DFT results

rigid-ion Morse (force field) gives cubic perovskite barium zirconium oxide (+1.6% (110) biaxial strain) an energy relative to the unstrained cell of 7.735 meV/atom and a mean in-plane stress, positive in tension of 5.098 GPa.
PET-OMAD-S (machine-learned potential) predicts that Mo (molybdenum) in No. 229 (+2.4% uniaxial deformation along [111], cell otherwise fixed) has an energy relative to the unstrained cell of 9.394 meV/atom and a uniaxial stress, positive in tension of 7.862 GPa.
GGA-PBEsol predicts that Sr10Ge3Si3 in F222 (+1.5% biaxial strain in the (100) plane) has an energy relative to the unstrained cell of 3.128 meV/atom and a mean in-plane stress, positive in tension of 1.071 GPa.
MACE-MPA-0 (machine-learned potential) gives rutile manganese(IV) oxide (-0.5% (100) biaxial strain) an energy relative to the unstrained cell of 0.356 meV/atom and a mean in-plane stress, positive in tension of -1.151 GPa.
LDA predicts that AlBi2LiPb in No. 47 (+1.2% (001) biaxial strain) has an energy relative to the unstrained cell of 0.843 meV/atom and a mean in-plane stress, positive in tension of 0.338 GPa.
SevenNet-l3i5 (machine-learned potential) predicts that HfO9Pb3Zr2 in No. 156 (biaxially strained by +3% in the (0001) plane, cell otherwise fixed) has an energy relative to the unstrained cell of 23.49 meV/atom and a mean in-plane stress, positive in tension of 7.779 GPa.
GGA-PBEsol gives GeSbScSe4 in No. 119 (uniaxial [001] strain of +1.2%) an energy relative to the unstrained cell of 1.337 meV/atom and a uniaxial stress, positive in tension of 1.448 GPa.
MACE-MPA-0 (machine-learned potential) gives Nb4CN3 in Cmmm (+3% shear strain between [001] and [100]) an energy relative to the unstrained cell of 2.105 meV/atom and a shear stress of 2.898 GPa.
GGA-PBEsol predicts that GeRu4Si3 in No. 146 (-4.5% (0001) biaxial strain) has an energy relative to the unstrained cell of 81.52 meV/atom and a mean in-plane stress, positive in tension of -22.39 GPa.
GGA-PBEsol gives AlGa7N8 in No. 156 (-1% (0001) biaxial strain) an energy relative to the unstrained cell of 3.214 meV/atom and a mean in-plane stress, positive in tension of -4.497 GPa.
PET-MAD-S 1.6 (machine-learned potential) predicts that N5Nb4Ta in No. 38 (-1.6% (001) biaxial strain) has an energy relative to the unstrained cell of 11.22 meV/atom and a mean in-plane stress, positive in tension of -10.46 GPa.
GFN1-xTB (tight binding) gives GeSi2Sn in No. 51 (uniaxial [100] strain of +0.8%) an energy relative to the unstrained cell of 0.281 meV/atom and a uniaxial stress, positive in tension of 0.617 GPa.
r²SCAN predicts that HfNa2O4Zn in No. 12 (shear strain of +1.2% between the [010] and [100] directions) has an energy relative to the unstrained cell of 0.252 meV/atom and a shear stress of 0.585 GPa.
CHGNet 0.3.0 (machine-learned potential) gives MoNbO5 in No. 38 (biaxially strained by -2.25% in the (001) plane, cell otherwise fixed) an energy relative to the unstrained cell of 18.38 meV/atom and a mean in-plane stress, positive in tension of -10.12 GPa.
LDA gives BaO2Sr in No. 166 (shear strain of +0.75% between the [0001] and [11-20] directions) an energy relative to the unstrained cell of 0.185 meV/atom and a shear stress of 0.438 GPa.
PET-OMat-S (machine-learned potential) gives Nb3W4Mo in Cmm2 (+2% biaxial strain in the (001) plane) an energy relative to the unstrained cell of 14.03 meV/atom and a mean in-plane stress, positive in tension of 6.325 GPa.